DFT results

With DFT-PBE, we obtain for a 2D form of ScSbTe3 an ionization potential of 5.29 eV. With hybrid DFT (HSE06), we obtain for a 2D form of WMoS4 (biaxial strain ε∥ = -0.5%) an ionization potential of 6.22 eV. Calculations on a 2D form of Bi2Te2Se (biaxial strain ε∥ = +1.5%) with HSE06@PBE yield an ionization potential of 5.71 eV. With DFT (r2SCAN), we obtain for a 2D form of In4Te2SeS (remark: doubtful) an ionization potential of 5.63 eV.